Calculated properties

a-SiO2 with 4.1 OH/nm², reaction O-H* + O-SiHMe2* → (O)2SiMe2* + H2 (later ligand exchange; following O-H* + SiH2Me2 → O-SiHMe2* + H2; the grafted Si is bonded to one O of the surface), slab model with a 1.45 nm² lateral cell by ωB97M-V//r2SCAN+rVV10 with a CCSD(T) cluster correction (remark: not checked against measurements; one patch of a glass that a learned potential made) → energy of reaction to the separated products -0.63 eV, E_rxn, adsorbed final state, no desorption -0.69 eV, energy cost of desorbing the gaseous product from the surface 0.06 eV
rearranged form of amorphous Al2O3 with F, one impact of a neutral 35 eV Ar atom, incident along the normal, aimed at a point 0.1 Å from the middle of the widest gap between the top atoms, on a line that passes 0.39 Å from Al 1.4 Å below the top and 1.55 Å from O 0.9 Å below the top, slab at 0 K by r2SCAN+rVV10 on r2SCAN geometries (remark: not checked against measurements; one trajectory, not a mean; a learned potential made the glass) → energy of the relaxed post-impact slab and all outgoing species at rest, relative to the initial slab plus the isolated projectile 4.73 eV
TiN(111), with a full layer of NH in the places of the next N, Si atom (in C4H12NSi; bonded to 2 H and N, and to N of the surface) of the adsorbed product of the step N-H* + SiH2(NEt2)2 → N-SiH2(NEt2)* + HNEt2, coverage 1.08 per nm² by PBEsol ΔSCF on r2SCAN+rVV10 geometries (remark: its lab check passed, but had no case like this; an idealized termination; the product may have lower forms; the hole is probably overscreened in this small cell) → Si 2p3/2 BE (vs. EF, one-point calibration to experiment) 101.09 eV
amorphous Ga-Zn oxide (Ga:Zn = 1:1), Zn atom (neighbours O at 1.97, 2.00 and 2.06 Å; H at 1.58 Å; nearest metal Zn at 2.78 Å; 1.58 Å from the defect) at an O vacancy holding one H (charge +1; as H on metal; the missing O was bonded to 1 Ga and 2 Zn; nearest metals Zn at 1.6 Å, Zn at 1.9 Å, Ga at 2.8 Å, Ga at 3.2 Å and Ga at 3.4 Å) by HSE06 on r2SCAN geometries (remark: such values missed their lab check; a learned potential made the glass; includes a lasting rearrangement of the glass) → ⁶⁷Zn C_Q -23.2 MHz, electric field gradient asymmetry parameter 0.70
gaseous ZnEt, name: ethylzinc by G0W0@ωB97X-D3(BJ)//ωB97X-D3(BJ) (remark: not checked against measurements) → negative of the energy of occupied level 7 relative to vacuum, counted from the highest, degenerate levels grouped 14.5 eV, negative of the energy of occupied level 8 relative to vacuum, counted from the highest, degenerate levels grouped 15.1 eV, negative of the energy of occupied level 9 relative to vacuum, counted from the highest, degenerate levels grouped 16.5 eV, negative of the energy of occupied level 10 relative to vacuum, counted from the highest, degenerate levels grouped 16.6 eV, negative of the energy of occupied level 11 relative to vacuum, counted from the highest, degenerate levels grouped 20.0 eV, negative of the energy of occupied level 12 relative to vacuum, counted from the highest, degenerate levels grouped 23.8 eV
alpha-quartz GeO2 (#152), nearest-neighbor P_{Ge}–Hf_{Ge} pair, charge state +1, C1 symmetry by HSE06 at r2SCAN's lattice → average distance between the defect P atom and 4 neighboring O atoms 1.534 Å
intermediate 2 of the aqueous Ga(OH)2(H2O)-SbH2 + HBr reaction (Ga-Sb bond breaking, cluster model of GaSb), 3 further explicit waters, etchant at 1 mol/L, its parts already together, a path on which the metal first binds the new group; at this point: with the bond whole and a new group other than water on the metal by B3LYP-D4/C-PCM → d(Ga–Sb) for the bond to the leaving group 2.681 Å, Ga–Br bond distance (new bond) 2.380 Å, ∠(new ligand–central atom–leaving group) 109 deg
polar orthorhombic HfO2 (#29), nearest-neighbor Ti_{Hf}–Mg_{Hf} pair, charge -1, spin 1/2, about C1 symmetry, nucleus: Hf with 7 O at 2.03 to 2.27 Å, 2.24 Å from the atom with the most spin by r2SCAN on HSE06 geometries (remark: this charge is never the stable one; the electron may be partly the host's own; the isotropic part lacks core polarization) → isotropic hyperfine coupling constant of ¹⁷⁷Hf -16.1 MHz, axial part (A∥ − A_iso)/2 of the ¹⁷⁷Hf hyperfine tensor -0.64 MHz
free-standing (101) slab of tetragonal (P42/nmc) ZrO2 with 6 cation layers, indexing cell: 3.6 × 3.6 × 5.2 Å, surfaces: bare, defects per 45 Å² cell: 2 Sc_Zr and 1 V_O, dopant position: second cation layer by r2SCAN+rVV10 (remark: not checked against measurements; the doped film is only metastable) → mean effective coordination number (ECoN) of Sc 6.55, average Sc bond length 2.187 Å, average q_Bader(Sc) 2.14 e, minimum distance between scandium atoms 3.63 Å, minimum distance between Sc and the oxygen vacancy 4.13 Å, mean bond-vector change far from the dopant atoms 0.02 Å
bare (0001)-oriented ruthenium surface, N atom (bonded to 2 C and W) of intact adsorbed W(NtBu)2(NMe2)2, adsorbate coverage of 0.63 per nm² by r2SCAN on r2SCAN+rVV10 geometries (remark: partly dissociated, with a bond stretched by over 18%; at best metastable, as a reacted form is lower) → ground-state QTAIM charge of N -1.23 e, Bader charge on core-ionised N, counting the hole's positive charge -1.18 e, Bader electrons gained by the adsorbate upon core-hole creation (overestimates the charge transfer) 0.77
2nd intermediate in Si-Ge cleavage with NH2O⁻(aq) as the etching species and the SiH3-GeH3 cluster standing in for SiGe, 3 further explicit waters, etchant at 1 mol/L, associative path; at this point: with the bond broken and a new group on the center by B3LYP-D4/C-PCM → d(Si–Ge) for the bond to the leaving group 3.800 Å, Si–O bond distance (new bond) 1.689 Å, ∠(new ligand–central atom–leaving group) 157 deg
hydroxylated hexagonal La2O3(0001) (10.0 OH/nm²), surface O atom (bonded to 2 La, and to Ti of the adsorbate; 0.1 Å below the adsorbate-free surface's top heavy atom) beside the adsorbed product of the step O-H* + Ti(NMe2)4 → O-Ti(NMe2)3* + HNMe2, adsorbate coverage of 0.83 per nm² by HSE06 ΔSCF on r2SCAN+rVV10 geometries (remark: its lab check passed, but had no case like this; one of several forms of this termination; the surface is metastable, as it has a lower form; the product may have lower forms; a little less sure, as it converged slowly) → EB(O 1s) (adsorbate-free surface E_vac = 0, calibrated to one experimental line) 532.83 eV
V_O defect in the interface region of SiO2 on Si(001), 5.9 Å into the amorphous SiO2 from interface 1, total charge 0, reaction: Si-Si + a free H atom → Si• + H-Si, or a bridge of H by DFT-r2SCAN (remark: one path at one site in one model; more than one step, with one saddle converged; not checked against measurements) → ETS − EFS 1.02 eV
F-for-O substitution in amorphous In-Zn oxide with 1 In to every 5 Zn, on a fourfold-coordinated O site with Zn (2.02, 2.04, 2.05 Å) and In (2.30 Å) neighbors in the pristine host by DFT-HSE06 (remark: a learned potential made the glass; not checked against measurements; one site in one model) → Fermi level, counted upwards from the conduction band minimum, at which the ion takes two electrons and parts into a neutral O vacancy and a distant ion (charge +1) 0.66 eV
the gas-phase abstraction TiCl4 + GeH3 → TiCl3 + GeH3Cl by collision-limit rate theory on ωB97M-V//ωB97X-D3(BJ) (remark: not checked against measurements; no saddle was found, and the real rate may be far lower) → log10 of an upper bound on the high-pressure-limit rate coefficient in cm³ molecule⁻¹ s⁻¹ at 100 °C -9.5, log10 of an upper bound on the high-pressure-limit rate coefficient in cm³ molecule⁻¹ s⁻¹ at 200 °C -9.5, log10 of an upper bound on the high-pressure-limit rate coefficient in cm³ molecule⁻¹ s⁻¹ at 300 °C -9.4, log10 of an upper bound on the high-pressure-limit rate coefficient in cm³ molecule⁻¹ s⁻¹ at 400 °C -9.4
hydroxylated wurtzite ZnO(0001), with 5.6 bridging OH per nm², surface Zn atom (bonded to 4 O; 1.3 Å below the adsorbate-free surface's top heavy atom; one of 4 alike) beside intact adsorbed SiF4, coverage 0.92 per nm² by PBEsol ΔSCF on r2SCAN+rVV10 geometries (remark: its lab check passed, but had no case like this; the slab has an unscreened polarization field; the slab's own field lowers the top's lines by roughly 0.2 eV against the substrate's; a bond of the surface opens) → EB(Zn 2p3/2) − EB(substrate Zn 2p3/2) 0.33 eV